DFT results

We ran GGA-PBEsol on YbFe2 (P63/mmc) and found that its a is 4.956 angstrom and its unit-cell parameter c is 8.089 angstrom. When MnRuIrGe (F-43m) is calculated with PBEsol+SOC, the electronic DOS in a window of about ±0.2 eV centered on the Fermi energy is 0.601 states/eV per atom, the largest local spin magnetic moment μ_spin is 3.328 μ_B and the maximum absolute local orbital moment is 0.061 μ_B. When Cd₅S₃Se₂ (Immm) is calculated with HSE, the calculated direct band gap is 0.891 eV. We ran vdW-DF3-opt1 on TiTaPt₂Al₄ (Pmm2) and found that its electronic DOS in a window of about ±0.4 eV centered on the Fermi energy is 0.690 states/eV per atom. When the point defect Cd_Zn (12-fold site) in Sc₂Cu₂Zn₃ (C2/m) (1/12 substitution) is calculated with r²SCAN, the electronic DOS in a window of about ±0.4 eV centered on the Fermi energy is 0.561 states/eV per atom. When ZrScTi₂Ni₈Al₄ (I4/mmm) is calculated with r²SCAN, the calculated band gap is 0.00 eV. We ran r²SCAN on AgCu₂AsSe₄ (Fmm2) and found that its a is 8.208 angstrom, its b lattice parameter is 8.210 angstrom, its unit-cell parameter c is 10.81 angstrom, its crystallographic density Dx is 5.706 g/cc, its mean distance to the closest neighbouring atom is 2.430 angstrom and its average distance from As to its 4 nearest neighbors is 2.412 angstrom. When the point defect Vac_Mo⁰ in V₂MoB₆ (P6/mmm) (relative to the pure elements, supercell of 54 atoms) is calculated with r²SCAN-L (remark: doubtful: it includes the strain energy of another functional's geometry), the formation energy E_f is -0.01 eV. We ran HSE on α-GaN and found that its calculated band gap is 3.19 eV. Measurements on it find a band gap of 3.44 eV (wurtzite, 300 K). When the point defect Mn_Mg in MgSc₃S (Pm3̄m) (1/8 substitution) is calculated with r²SCAN (remark: doubtful), the electronic DOS in a window of about ±0.4 eV centered on the Fermi energy is 0.720 states/eV per atom. We ran GGA-PBEsol on LuScTa₂O₈ (P2) and found that its Voigt–Reuss–Hill shear modulus is 63.48 GPa, its polycrystalline Young's modulus (Hill) is 168.3 GPa, its maximum phonon frequency at Γ (simulation cell) is 812.4 cm^-1, its enthalpy of mixing ΔH_mix from the P2/c end members ScTaO₄ and LuTaO₄ is 9.891 meV per atom, its VRH Poisson's ratio is 0.326 and its longitudinal sound velocity vl (polycrystalline) is 5.479 km/s. We ran vdW-DF2 on TiAg₂ (P6/mmm) and found that its electronic DOS in a window of about ±0.4 eV centered on the Fermi energy is 0.870 states/eV per atom. We ran r²SCAN+rVV10 on CrRh5 (Cmmm) and found that its net spin moment is 0.14 μB per atom. We ran HSE on CsYbS₂ (P6₃/mmc) and found that its electronic DOS in a window of about ±0.4 eV centered on the Fermi energy is 0.592 states/eV per atom. When the point defect W_Nb (3-fold site) in LiBa₅Nb₄O₁₅ (R3̄m) (1/4 substitution) is calculated with vdW-DF3-opt2, the electronic DOS in a window of about ±0.4 eV centered on the Fermi energy is 0.166 states/eV per atom. We ran r²SCAN+rVV10 on the point defect Mn_Ta (site 1 of 4) in Ta₈Nb₂C₅ (P1̄) (1/16 substitution) (remark: doubtful: it includes the strain energy of another functional's geometry) and found that its substitutional energy is 1.59 eV. When Ba₂MgSi₂O₇ (P4̄2₁m) is calculated with r²SCAN+D3(BJ), the calculated widest gap in the density of states around EF is 5.274 eV and the calculated ε(lowest unoccupied) − ε(highest occupied) is 5.274 eV. In the lab, Ba2MgSi2O7 (phase not stated) shows a band gap of 7.44 eV (approximate, host of Eu-doped phosphor, photoluminescence excitation). When the point defect Cᵢ⁰ in V₅Al₂C₃ (R3̄m) (relative to the pure elements, supercell of 40 atoms) is calculated with DFT-LDA (remark: doubtful: it includes the strain energy of another functional's geometry), the formation energy E_f is 1.75 eV. We ran HISS on the (112̄0) face of CsNaPH (P3m1) (15.2 Å thick layer) (remark: doubtful: it includes the strain energy of another functional's geometry) and found that its surface formation energy is 0.33 J/m^2. When Rh₄Cu₃Ag₂ (Imm2) is calculated with r²SCAN, the average volume per atom is 13.9 Å3/atom. When IrRh₂Pt₁₂ (I4/m) is calculated with r²SCAN, the electronic DOS in a window of about ±0.4 eV centered on the Fermi energy is 1.485 states/eV per atom and the enthalpy of mixing ΔH_mix from the I4/m end members RhPt₄ and IrPt₄ is -1.353 meV per atom. When Sc₄IrCoNi₂ (R3̄m) is calculated with r²SCAN, the electronic DOS in a window of about ±0.4 eV centered on the Fermi energy is 0.598 states/eV per atom. When BeZnTe2 (I-42d) is calculated with GGA-PBEsol, the Debye temperature from elastic constants is 270.9 K. When the point defect Si_As in In₆P₄AsSb (P3m1) (1/4 substitution) is calculated with r²SCAN (remark: doubtful: the moment doesn't fit the electron count, so bands are partly filled on this k-mesh), the total spin moment ms of the cell is 0.556 μ_B and the largest local spin magnetic moment μ_spin is 0.066 μ_B. We ran HSE on Sb substituting for As (site 1 of 3) in Mo4As3P (Pm) (1 in 12) and found that its substitutional energy is 1.28 eV. When the point defect Be_Zn in wurtzite ZnO (1/18 substitution) is calculated with HSE (remark: doubtful: it includes the strain energy of another functional's geometry), the substitutional energy is -2.03 eV. When the point defect V_N⁰ (site 5 of 5) in Nb₃Mo₃CN₅ (P3m1) (relative to the pure elements, supercell of 48 atoms) is calculated with MS-B86bl (remark: doubtful: it includes the strain energy of another functional's geometry), the formation energy E_f is 1.40 eV. We ran HSE on the (0 0 1) face of CrSbS₃ (Pnma) (6.3 Å thick layer) and found that its ionization potential (IP) is 5.72 eV. When the point defect Seᵢ⁰ in Ni₃GeSe₄ (I4̄2m) (32-site supercell) is calculated with HSE12s (remark: doubtful: the cells may differ in a second way, such as a distortion that only some of them made, so their differences needn't come from the stated change), the electronic DOS in a window of about ±0.4 eV centered on the Fermi energy is 0.251 states/eV per atom. We ran HSE on the point defect Ga_Pd⁰ in LaPdGaN (P4/nmm) (relative to the pure elements, supercell of 32 atoms) (remark: doubtful: it includes the strain energy of another functional's geometry) and found that its formation energy E_f is 0.83 eV. When the (0 1 0) face of Mg₂Pb₂Se₃Te (P1) (8.3 Å thick layer) is calculated with HSE, the calculated band gap is 1.95 eV. When the point defect Au_Pt⁰ (next to 8 Pd and 4 Pt) in Pt₃Pd₄Au (C2/m) (relative to the pure elements, supercell of 32 atoms) is calculated with r²SCAN, the formation energy E_f is 0.07 eV.